First-principles data

crystal  case  method  remark  result
the reaction CH3CH2CH2CH3* → CH3CH2CH2CH2* + H* on Rh(111)  -  RPBE//rev-vdW-DF2  not checked against measurements  energy change of the surface reaction, each species adsorbed on its own 0.37 eV
Pbca HfO2 doped with 6.25% Si on the cation sublattice plus 3.12% uncompensated vacancies on the O sublattice  no applied stress, one SQS realization with cell contents Hf30Si2O62  PBEsol  not checked against measurements  shortest edge length of the pseudo-cubic unit cell 4.970 angstrom; intermediate pseudocubic lattice parameter 5.048 angstrom; largest of the three pseudocubic cell lengths 5.193 angstrom